crystal  system  method  remark  Arrhenius activation energy for molecular desorption (250 °C) [eV]  log10 of the rate coefficient for molecular desorption in s⁻¹ at 150 °C  log10 of the rate coefficient for molecular desorption in s⁻¹ at 250 °C  log10 of the rate coefficient for molecular desorption in s⁻¹ at 350 °C
OH-terminated amorphous SiO2 (4.1 OH nm⁻²)  HfCl4 adsorbed on a full inhibitor layer of tris(dimethylamino)(methyl)silane (bound by SiMe(NMe2)3 + H* → SiC5H15N2* + C2H7N; 1.4 per nm²), less one molecule per cell,, 1.45 nm² periodic slab model  transition-state theory on ωB97M-V//r²SCAN+rVV10  not checked against measurements; one patch of a glass that a learned potential made; the slab has a lower form; with estimated vibrations  1.59  -0.9  2.7  5.2